Calculated properties

Q: What does rev-vdW-DF2//r²SCAN+rVV10 give for the reaction Mo(MeCp)(CO)(NO)* + H2 → MoH(CO)(NO)* + MeCpH on AlN(0001), with NH2 on three in four of the top Al atoms and NH3 on the rest, carrying the product of Mo(MeCp)(CO)2(NO) → Mo(MeCp)(CO)(NO)* + CO (1.00 nm² cell) (remark: not checked against measurements; the polar slab has an unscreened field; the reference surface relaxed to a lower form)?
A: The TS energy relative to separated reactants is 1.35 eV and the net reaction energy with reactants and products at infinite separation is 1.73 eV.

Task: estimate the optB88-vdW//r²SCAN+rVV10 result for the reaction MoCl5 → MoCl4* + Cl* at a full inhibitor layer of octylphosphonic acid (bound by OctPO3H2 → PC8H18O3* + ½ H2; 5.4 per nm²) on clean tungsten (110) surface (1.48 nm² cell) (remark: not checked against measurements; an inhibitor lifts off the surface, over an unknown barrier; from a constrained structure, not a true saddle; includes a rearrangement of the surface; the inhibitors move aside, over an unknown barrier; the top may be a constrained point on the way into the layer).
Answer: TS energy relative to separated reactants 0.68 eV and transition-state destabilization by the inhibitor (positive if raised), inhibited minus uninhibited surface at their respective best sites 6.68 eV

Q: What does r²SCAN+rVV10 give for the reaction Ru(tmm)(CO)3 → Ru(tmm)(CO)3* (between the inhibitors; Ru(tmm)(CO)3 = tricarbonyl(trimethylenemethane)ruthenium) at a full inhibitor layer of (3-aminopropyl)triethoxysilane (bound by APTES → SiC9H22NO3* + ½ H2; 1.3 per nm²) on clean ruthenium (0001) surface (1.57 nm² cell) (remark: not checked against measurements; the top may be a constrained point on the way into the layer)?
A: The TS energy relative to separated reactants is -0.32 eV and the reaction barrier from the adsorbed state is 0.29 eV.

Task: estimate the HSE06-D3(BJ)//r²SCAN+rVV10 result for the reaction O-H* + CoCp(CO)2 → O-Co(CO)2* + CpH (CoCp(CO)2 = dicarbonyl(cyclopentadienyl)cobalt) at a full inhibitor layer of bis(dimethylamino)dimethylsilane (bound by SiMe2(NMe2)2 + H* → SiC4H12N* + C2H7N; 2.1 per nm²), less one molecule per cell, on amorphous SiO2 surface bearing 4.1 OH groups per nm² (1.45 nm² cell) (remark: not checked against measurements; one patch of a glass that a learned potential made; the reference layer relaxed to a lower form; the slab has a lower form).
Answer: TS energy relative to separated reactants 1.56 eV, reaction barrier from the adsorbed state 2.26 eV, transition-state destabilization by the inhibitor (positive if raised), inhibited minus uninhibited surface at their respective best sites 0.52 eV, energy change of reaction from isolated reactants to adsorbed products 0.67 eV and net reaction energy with reactants and products at infinite separation 1.13 eV